Sr2Zr2Sb3Cl3 (space group Amm2) by GGA-PBE -> density of states N(E) averaged over approximately E_F ± 0.2 eV 0.230 states/eV per atom
InOBr (space group Pmmn) by vdW-DF-cx -> average volume per atom 22.1 Å³/atom
hexagonal WC (space group P-6m2) by GGA-PBE (remark: without LO-TO splitting) -> highest optical phonon frequency at Γ 601 1/cm
HfVO4 (space group P-4m2) by GGA-PBEsol -> maximum spin magnetic moment on a single atom 0.858 Bohr magnetons
CdZnGa4O8 (space group F-43m) by SevenNet-l3i5 (machine-learned potential) -> lowest zone-centre optic mode frequency (negative when imaginary) 113.2 1/cm
BaSnHf₂O₆ (space group Pmm2), +1.6% isotropic strain within the (001) plane by r²SCAN -> a-axis length 4.210 Å, b-axis lattice constant 8.418 Å, lattice constant c 4.121 Å, crystallographic density D_x 8.061 g/cm3, average distance from each atom to its closest neighbor 2.171 Å, shortest O–neighbor distance in the first coordination shell 2.003 Å
PbZrO₃ (space group Amm2), -1.6% isotropic strain within the (001) plane by GGA-PBEsol -> theoretical minimum direct energy gap 2.860 eV
ordered CoNiGe₀.₅Si₁.₅ (space group Pm) by GGA-PBE -> density of states N(E) averaged over approximately E_F ± 0.2 eV 0.347 states/eV per atom
Na₂CoSi₂O₆ (space group Fdd2) by PBE+U -> maximum spin magnetic moment on a single atom 2.690 Bohr magnetons
BaSr₂MgGe₂O₈ (space group P3̄m1), -3% isotropic strain within the (0001) plane by GGA-PBE -> out-of-plane strain ε_⊥ for the (0001) orientation 1.116 %
SrCaNCl (space group R3m), +3.6% isotropic strain within the (0001) plane by PET-OMAD-S (machine-learned potential) -> average volume per atom 21.3 Å³/atom
ordered Ba₀.₅Sr₀.₅TiO₃ (space group P4/mmm), -2% isotropic strain within the (110) plane by rigid-ion Morse (force field) -> E(ε) − E(0) 11.38 meV atom⁻¹, average in-plane stress (σ_xx + σ_yy)/2 (tensile > 0) -7.544 GPa
Ti₂SnMoS₈ (space group C2/m), +3.6% shear deformation between [010] and [100] by GFN1-xTB (tight binding) -> density of states N(E) averaged over approximately E_F ± 0.4 eV 0.608 states/eV per atom, E(ε) − E(0) 2.104 meV atom⁻¹, τ 0.990 GPa
In₃Au₅O₄ (space group Cm) by rev-vdW-DF2 -> average volume per atom 19.4 Å³/atom
HfZr2Ti3N6 (space group Cm) by SCAN -> density of states N(E) averaged over approximately E_F ± 0.4 eV 0.364 states/eV per atom
ordered GeS₀.₂₅Se₀.₅Te₀.₂₅ (space group C2/m) by GGA-PBEsol -> theoretical VBM–CBM gap 0.00 eV
A15 Zr₃Sn by WC -> formation enthalpy -0.42 eV/atom
SrZrPd4Ga4 (space group P4mm) by GGA-PBE -> a-axis length 4.184 Å, lattice constant c 10.80 Å, crystallographic density D_x 7.762 g/cm3, average distance from each atom to its closest neighbor 2.626 Å, shortest Sr–neighbor distance in the first coordination shell 3.223 Å, longest Sr bond length in the first coordination shell 3.527 Å
K₃BiMn₂O₆ (space group Fddd) by PBE+U -> maximum spin magnetic moment on a single atom 4.610 Bohr magnetons
TaGe (space group Fm-3m), on the lattice of HfGe by SevenNet-0 (machine-learned potential) -> c11 170.4 GPa, c12 5.13 GPa, c44 -2.64 GPa
Li2PbTiO4 (space group I-4m2), at 6 GPa by GGA-PBEsol -> average volume per atom 11.7 Å³/atom
Cd (space group Fm3̄m) by RPBE -> density of states N(E) averaged over approximately E_F ± 0.2 eV 0.368 states/eV per atom, arithmetic mean of the Voigt and Reuss shear moduli 16.95 GPa, Hill-averaged Young's modulus 46.31 GPa, c11 89.19 GPa, c12 42.11 GPa, c44 13.57 GPa [lab value: Cd (P63/mmc): shear modulus 24.5 GPa (293 K), Young's modulus 55 GPa (298 K)]
CaCdO₂ (space group P4/mmm), using the CaCuO₂ cell parameters by r2SCAN+rVV10 (remark: doubtful: the k-mesh, or the interpolation on it, may be too coarse) -> density of states N(E) averaged over approximately E_F ± 0.2 eV 0.129 states/eV per atom
MoSe₂, isolated sheet, ε_biax = +1.5% in plane by GGA-PBEsol -> electron effective mass 0.48 mₑ